When hexagonal GaP (at 6 GPa) is calculated with GLLB-SC, the hole mass (harmonic mean over directions) is 0.321 m_e. In experiments on GaP (cubic, F-43m) at ambient pressure, the hole mass is 0.6 m_e.